Q: What does r2SCAN+rVV10 give for In4GeTe5 (space group I4/m, #87)?
A: The bulk modulus is 50 GPa.

Task: estimate the Boltzmann equation in r2SCAN result for Li2MgNb4Ru4Ge4 (space group P-42m, #111) (temperature: 300).
Answer: mean lattice thermal conductivity in r2SCAN at 300 K 13.1 W/(m K), lattice thermal conductivity in its worst direction at 300 K by the Boltzmann equation in r2SCAN 12.66 W/(m K), ratio of the best direction's lattice thermal conductivity to the worst's at 300 K by the Boltzmann equation in r2SCAN 1.11, mean width of the phonons, as a share of their frequency, at 300 K by the Boltzmann equation in r2SCAN 0.45 % and share of the lattice thermal conductivity that is tunnelling between modes at 300 K by the Boltzmann equation in r2SCAN 2.28 %

Q: What does r2SCAN with the gap of HSE06, with independent particles give for Hf4TiSn3O16 (space group P1, #1)?
A: The highest principal long-wave refractive index is 2.06 and the energy of the single oscillator that stands for its dispersion is 9.6 eV.

Task: estimate the r2SCAN result for Cs6Rb2HfSnO8 (space group Pc, #7).
Answer: bulk modulus 30 GPa

Q: What does r2SCAN+rVV10 give for LiZr2Ir2CuSn2 (space group R3m, #160)?
A: The magnetic moment is 0.0 μB/atom.

Q: What does r2SCAN give for ZrTaN (space group P4/nmm, #129)?
A: The formation energy is -1.3 eV/atom.

Task: estimate the r2SCAN result for SnB4S7 (space group Pmn2_1, #31).
Answer: bulk modulus 59 GPa

Q: What does r2SCAN+rVV10 give for K5(O2)Br3 (space group Pcca, #54)?
A: The shear modulus is 9 GPa and the Young's modulus is 24 GPa.

Task: estimate the HSE06 result for Ca3PdO4 (space group Cmce).
Answer: theoretical band gap 3.0 eV

Q: What does r2SCAN give for Al4SiO8 (space group P-4m2, #115)?
A: The volume is 9 Å³/atom.

Task: estimate the r2SCAN result for a (113)-oriented orthorhombic Bi4Ti3O12 surface (space group Aea2, #41).
Answer: surface energy 0.9 J/m2

Task: estimate the r2SCAN result for the (010) surface of MoO3 (space group Pc).
Answer: surface energy 0.3 J/m2

Q: What does r2SCAN give for MgPdO3 (space group R3c, #161)?
A: The formation energy is -1.5 eV/atom.

Q: What does HSE06 give for Li16Al4SiTe12 (space group I23, #197)?
A: The formation energy is -0.9 eV/atom.

Task: estimate the r2SCAN+rVV10 result for Mg5InAs (space group P4/mmm, #123).
Answer: magnetic moment 0.0 μB/atom

Q: What does HSE06 give for Cu5ZnPt2O8 (space group Immm) (temperature: 300) (remark: without scattering by spins)?
A: The lattice thermal conductivity in its best direction at 300 K by the Boltzmann equation in HSE06 is 30.22 W/(m K), the mean lattice thermal conductivity with one isotope of each element at 300 K by the Boltzmann equation in HSE06 is 25.30 W/(m K), the lattice thermal conductivity along a at 300 K by the Boltzmann equation in HSE06 is 30.22 W/(m K), the lattice thermal conductivity along b at 300 K by the Boltzmann equation in HSE06 is 26.79 W/(m K) and the lattice thermal conductivity along c at 300 K by the Boltzmann equation in HSE06 is 17.24 W/(m K).